Calculated properties

According to WC, SrBa2TeO6 (#148) (remark: doubtful: it includes the strain energy of another functional's geometry) has a formation energy from the elements of -2.42 eV per atom.